Calculations on Si2H6 on Si-terminated C54 TiSi2(111) with a preadsorbed iodine density of 5.9 × 10¹⁴ atoms/cm² (periodic surface cell of 1.36 square nanometres) with rev-vdW-DF2 (remark: the layer has a lower arrangement that the search missed; a rough estimate, and no saddle) yield an energy barrier for the molecule to penetrate the adlayer, relative to the gas phase of 0.19 eV.

Calculations on TiI4 adsorbed on the CH3CH(CH2)CH3-precovered Al-terminated Al3Ti(110) surface (3.6 CH3CH(CH2)CH3/nm²) (periodic surface cell of 1.4 square nanometres) with RPBE//rev-vdW-DF2 (remark: a rough estimate, and no saddle; the path's top lies elsewhere) yield an energy barrier for the molecule to penetrate the adlayer, relative to the gas phase of 4.03 eV.

With rev-vdW-DF2, we obtain for SiH3CH3 adsorbed on the N(CH3)2-precovered Si-terminated TaSi2(10-12) surface (3.9 N(CH3)2/nm²) (periodic surface cell of 1.53 square nanometres) (remark: a rough estimate, and no saddle) an energy barrier for the molecule to penetrate the adlayer, relative to the gas phase of 0.21 eV.